Simulation summary

compound, space group, theory, bulk modulus [GPa]
Na2BiCu4O8, I4/mmm, DFT-r2SCAN, 104
CoV6Si, Pm-3, DFT-r2SCAN, 205